First-principles data

Y(SeO3)F in P2_1/m by DFT (r2SCAN) (remark: elastically unstable) -> elastic stiffness constant C11 167 GPa, elastic stiffness constant C12 14.0 GPa, elastic stiffness constant C13 24.5 GPa, elastic stiffness constant C22 180 GPa, elastic stiffness constant C23 34.6 GPa, elastic stiffness constant C33 137 GPa
Sn3TeSe6 in P2_1/m by r2SCAN+rVV10 -> elastic stiffness constant C44 9.0 GPa, elastic stiffness constant C55 11.8 GPa, elastic stiffness constant C66 21.6 GPa, elastic stiffness constant C15 0.9 GPa, elastic stiffness constant C25 1.8 GPa, elastic stiffness constant C35 -6.0 GPa
C12H22CoN4O6 in P-1 by r2SCAN+rVV10 -> elastic stiffness constant C24 6.3 GPa, elastic stiffness constant C25 -4.3 GPa, elastic stiffness constant C26 1.4 GPa, elastic stiffness constant C34 -3.7 GPa, elastic stiffness constant C35 3.8 GPa, elastic stiffness constant C36 -2.6 GPa
C12H8Cl3NO2S in P-1 by r2SCAN+rVV10 -> elastic stiffness constant C45 0.5 GPa, elastic stiffness constant C46 -0.3 GPa, elastic stiffness constant C56 -0.8 GPa